{"formula": "monoclinic HfO2", "sg": "P21/c", "case": "V_O–S_O", "xc": "r2SCAN", "remark": "S_O–v_O(+6) is lower with its parts further apart; S_O–v_O(+6) has rearranged away from the named sites; S_O–v_O(+6) may not be converged; the host may rearrange around S_O–v_O(+6); a level of S_O–v_O may be missing", "charge-state transition level (4+/6+) referenced to the VBM [eV]": -0.09}
{"formula": "ZrHfO4", "sg": "Pc", "case": "Si_Hf–Al_Hf, ordered alloy structure", "xc": "PBE0", "binding energy E_b ((Al_Hf–Si_Hf)^0 from Al_Hf^0 + Si_Hf^0, > 0 is attractive) [eV]": 0.76, "binding energy E_b ((Al_Hf–Si_Hf)^1- from Al_Hf^1- + Si_Hf^0, > 0 is attractive) [eV]": 0.81}
{"formula": "CsLiSO4", "sg": "Pnma", "case": "N on O's site, site 4c at 0.27 0.25 0.73", "xc": "r2SCAN with HSE06 band edges", "remark": "The perfect crystal gains by a distortion that a defect or a carrier set off in another calculation, so it is probably unstable at 0 K, and these numbers are for the undistorted form", "charge-state transition level (0/1+) referenced to the VBM [eV]": 1.33, "charge-state transition level (0/1+) under the CBM [eV]": 5.80, "charge-state transition level (1-/0) referenced to the VBM [eV]": 3.30, "charge-state transition level (1-/0) under the CBM [eV]": 3.83}
{"formula": "CaMg2As2", "sg": "P-3m1", "case": "Co on Mg's site", "xc": "r2SCAN with HSE06 band edges", "charge-state transition level (1-/0) referenced to the VBM [eV]": 1.17, "charge-state transition level (1-/0) under the CBM [eV]": 0.74}
{"formula": "VLiS2", "sg": "P-3m1", "xc": "r2SCAN", "net spin moment [μB per atom]": 0.00}
{"formula": "K2Ca6Si4O15", "sg": "P2/c", "case": "Si vacancy, site 4g at 0.22 0.21 0.24", "xc": "r2SCAN with HSE06 band edges", "charge-state transition level (4-/3-) referenced to the VBM [eV]": 3.73, "charge-state transition level (4-/3-) under the CBM [eV]": 2.93}
{"formula": "zinc-blende GaAs", "sg": "F-43m", "case": "vacancy-mediated beryllium diffusion on the gallium sublattice, charge state -4", "xc": "HSE06", "remark": "The guest and the vacancy have formal charges of one sign, so they may repel, and be kept together only by the definition", "migration barrier in all three dimensions [eV]": 2.11, "energy at the top of the highest solute-atom jump [eV]": 2.11}
{"formula": "Mo2C", "sg": "Pbcn", "case": "dilute Bi solute", "xc": "r2SCAN", "remark": "it replaces Mo; with a chemical potential of -0.08 eV for the replaced atom", "solution energy relative to the elemental solute [eV]": 5.33}
{"formula": "NbGaO4", "sg": "C2/m", "case": "Si_Ga defect", "xc": "r2SCAN with HSE06 band edges", "remark": "further charges may be stable", "number of unpaired electrons in the +1 charge state": 0.00, "number of unpaired electrons in the 0 charge state": 1}
{"formula": "ULi4O5", "sg": "I4/m", "case": "Li_i defect", "xc": "r2SCAN with HSE06 band edges", "number of unpaired electrons in the +1 charge state": 0.00, "number of unpaired electrons in the 0 charge state": 1}
{"formula": "4H-SiC", "case": "F_i–C_Si", "xc": "r2SCAN", "remark": "the host may rearrange around C_Si–F_i(+1); C_Si–F_i can rearrange into a lower defect", "charge-state transition level (1-/1+) referenced to the VBM [eV]": 1.22}
{"formula": "CaAl2Te4", "sg": "P4/nbm", "case": "F on Te's site", "xc": "r2SCAN+rVV10 with HSE06 band edges", "emission FWHM at 300 K for hole capture in charge state 0 [eV]": 0.54}